First-principles data

amorphous InGaZnO4 (cooled at 270 K/ps), O vacancy (charge +1; the missing O was bonded to 2 In, 1 Ga and 1 Zn; nearest metals Ga at 1.9 Å, Zn at 2.0 Å, In at 2.2 Å, In at 2.3 Å and Ga at 3.7 Å) | LAK on r²SCAN geometries (remark: not checked against measurements; a learned potential made the glass; it may ionize in a larger cell; this form is never the stable one in HSE06) | standard deviation of the whole ESR pattern from In, Ga and H hyperfine splittings 164.3 mT | standard deviation of the whole ESR pattern from In, Ga and H hyperfine splittings (without the nucleus that adds most) 84.4 mT | participation ratio of the spin (as a share of a cell of about 170 atoms) 0.157